r²SCAN gives Ba3 N4 W1 (Pbca, #61) a Bader partial charge averaged over Ba sites of 1.43 e, a Bader partial charge averaged over W sites of 2.26 e and a Bader partial charge averaged over N sites of -1.64 e.

r2SCAN+rVV10 predicts that Ag1 Bi4 La2 (P4̄m2, #115) has a Bader partial charge averaged over La sites of 1.48 e, a Bader partial charge averaged over Ag sites of -0.48 e and a Bader partial charge averaged over Bi sites of -0.62 e.

r²SCAN predicts that Cu1 P2 Sm1 (I4/mmm, #139) has a Bader partial charge averaged over Sm sites of 1.66 e, a Bader partial charge averaged over Cu sites of 0.20 e and a Bader partial charge averaged over P sites of -0.93 e.

r²SCAN gives Cu2 Ge2 Zr1 (I4/mmm, #139) a Bader partial charge averaged over Zr sites of 1.53 e, a Bader partial charge averaged over Cu sites of -0.08 e and a Bader partial charge averaged over Ge sites of -0.69 e.

r²SCAN gives Nb1 Ni2 Sn2 Y1 (Pmn2₁, #31) a Bader partial charge averaged over Y sites of 1.61 e, a Bader partial charge averaged over Nb sites of 1.16 e, a Bader partial charge averaged over Ni sites of -1.00 e and a Bader partial charge averaged over Sn sites of -0.38 e.

r²SCAN gives B2 Mg2 Pd5 Zn1 (P4/mbm, #127) a Bader partial charge averaged over Mg sites of 1.63 e, a Bader partial charge averaged over Pd sites of -0.69 e, a Bader partial charge averaged over Zn sites of 0.30 e and a Bader partial charge averaged over B sites of -0.06 e.

r²SCAN gives Sn2 Zr1 (Fddd, #70) a Bader partial charge averaged over Zr sites of 1.24 e and a Bader partial charge averaged over Sn sites of -0.62 e.

r2SCAN+rVV10 gives Cs2BeGeTe4 (Fddd) a Bader partial charge averaged over Cs sites of 0.80 e, a Bader partial charge averaged over Be sites of 1.54 e, a Bader partial charge averaged over Ge sites of 0.50 e and a Bader partial charge averaged over Te sites of -0.91 e.

r²SCAN gives Ca1 Ga4 Pd1 Rh2 (R3̄m, #166) a Bader partial charge averaged over Ca sites of 1.39 e, a Bader partial charge averaged over Rh sites of -0.89 e, a Bader partial charge averaged over Pd sites of -0.51 e and a Bader partial charge averaged over Ga sites of 0.23 e.

r2SCAN+rVV10 gives Br2 Cl1 Cs1 Cu2 (Cmcm, #63) a Bader partial charge averaged over Cs sites of 0.85 e, a Bader partial charge averaged over Cu sites of 0.53 e, a Bader partial charge averaged over Br sites of -0.64 e and a Bader partial charge averaged over Cl sites of -0.64 e.

r²SCAN gives SrFe4Al8 (I4/mmm) a Bader partial charge averaged over Sr sites of 1.20 e, a Bader partial charge averaged over Fe sites of -1.42 e and a Bader partial charge averaged over Al sites of 0.56 e.

r2SCAN+U gives Ca2 Na1 O6 Pu1 (P2₁/c, #14) a Bader partial charge averaged over Na sites of 0.88 e, a Bader partial charge averaged over Ca sites of 1.61 e, a Bader partial charge averaged over Pu sites of 2.71 e and a Bader partial charge averaged over O sites of -1.14 e.

r²SCAN gives DyReB4 (Pbam) a Bader partial charge averaged over Dy sites of 1.68 e, a Bader partial charge averaged over Re sites of 0.35 e and a Bader partial charge averaged over B sites of -0.51 e.

r²SCAN gives Ac1 Ni1 Si3 (I4mm, #107) a Bader partial charge averaged over Ac sites of 1.67 e, a Bader partial charge averaged over Ni sites of -0.65 e and a Bader partial charge averaged over Si sites of -0.34 e.

r2SCAN+rVV10 gives Ca1 Rh1 Si1 Sr1 (R3m, #160) a Bader partial charge averaged over Sr sites of 1.06 e, a Bader partial charge averaged over Ca sites of 0.88 e, a Bader partial charge averaged over Rh sites of -1.74 e and a Bader partial charge averaged over Si sites of -0.20 e.

r²SCAN predicts that Co2 Sc2 Ta1 (Immm, #71) has a Bader partial charge averaged over Sc sites of 1.51 e, a Bader partial charge averaged over Ta sites of -0.04 e and a Bader partial charge averaged over Co sites of -1.48 e.

r²SCAN gives CaIn4 (Imma) a Bader partial charge averaged over Ca sites of 1.32 e and a Bader partial charge averaged over In sites of -0.33 e.

r²SCAN predicts that In3 Ni1 Y2 (Pmm2, #25) has a Bader partial charge averaged over Y sites of 1.59 e, a Bader partial charge averaged over Ni sites of -0.91 e and a Bader partial charge averaged over In sites of -0.76 e.

r²SCAN predicts that Y3TaO7 (P-1) has a Bader partial charge averaged over Y sites of 2.25 e, a Bader partial charge averaged over Ta sites of 3.04 e and a Bader partial charge averaged over O sites of -1.40 e.

r2SCAN+U gives Ba2 Cu1 F14 Mg1 Mn2 (P1̄, #2) a Bader partial charge averaged over Ba sites of 1.76 e, a Bader partial charge averaged over Cu sites of 1.43 e, a Bader partial charge averaged over Mg sites of 1.82 e, a Bader partial charge averaged over Mn sites of 2.04 e and a Bader partial charge averaged over F sites of -0.78 e.

r2SCAN+rVV10 gives Ca1 Sb1 Sn1 (Cmcm, #63) a Bader partial charge averaged over Ca sites of 1.35 e, a Bader partial charge averaged over Sn sites of -0.39 e and a Bader partial charge averaged over Sb sites of -0.95 e.

r²SCAN gives Ti2VPtC (P4/mmm) a Bader partial charge averaged over Ti sites of 1.58 e, a Bader partial charge averaged over V sites of 1.19 e, a Bader partial charge averaged over Pt sites of -2.24 e and a Bader partial charge averaged over C sites of -2.12 e.

r²SCAN gives Am4 O9 S4 Ti4 (Cm, #8) a Bader partial charge averaged over Am sites of 1.91 e, a Bader partial charge averaged over Ti sites of 2.13 e, a Bader partial charge averaged over O sites of -1.26 e and a Bader partial charge averaged over S sites of -1.22 e.

r²SCAN predicts that Ag4 Gd4 Rb2 S9 (C2/m, #12) has a Bader partial charge averaged over Rb sites of 0.83 e, a Bader partial charge averaged over Ag sites of 0.32 e, a Bader partial charge averaged over Gd sites of 1.93 e and a Bader partial charge averaged over S sites of -1.19 e.

r²SCAN predicts that Al1 Ir1 Ru1 Y2 (Imm2, #44) has a Bader partial charge averaged over Y sites of 1.64 e, a Bader partial charge averaged over Ru sites of -2.13 e, a Bader partial charge averaged over Ir sites of -2.58 e and a Bader partial charge averaged over Al sites of 1.44 e.

r2SCAN+U predicts that RbFePaO5 (C2/c) has a Bader partial charge averaged over Rb sites of 0.87 e, a Bader partial charge averaged over Fe sites of 1.88 e, a Bader partial charge averaged over Pa sites of 3.00 e and a Bader partial charge averaged over O sites of -1.15 e.

r2SCAN+U gives Ba2 Mo1 O6 Y1 (P2₁/c, #14) a Bader partial charge averaged over Ba sites of 1.58 e, a Bader partial charge averaged over Y sites of 2.19 e, a Bader partial charge averaged over Mo sites of 2.67 e and a Bader partial charge averaged over O sites of -1.34 e.

r²SCAN gives BaPtSi3 (I4mm) a Bader partial charge averaged over Ba sites of 1.23 e, a Bader partial charge averaged over Pt sites of -1.56 e and a Bader partial charge averaged over Si sites of 0.11 e.

r²SCAN predicts that O8 Ru3 Sr2 (C2/m, #12) has a Bader partial charge averaged over Sr sites of 1.66 e, a Bader partial charge averaged over Ru sites of 1.81 e and a Bader partial charge averaged over O sites of -1.09 e.

r²SCAN gives As1 O3 Sr1 (Cm, #8) a Bader partial charge averaged over Sr sites of 1.68 e, a Bader partial charge averaged over As sites of 2.22 e and a Bader partial charge averaged over O sites of -1.30 e.

r²SCAN gives Zn3Ga (P21/m) a Bader partial charge averaged over Zn sites of 0.02 e and a Bader partial charge averaged over Ga sites of -0.06 e.

r2SCAN+rVV10 predicts that NaAg2SnF8 (P2/m) has a Bader partial charge averaged over Na sites of 0.91 e, a Bader partial charge averaged over Ag sites of 1.06 e, a Bader partial charge averaged over Sn sites of 2.82 e and a Bader partial charge averaged over F sites of -0.73 e.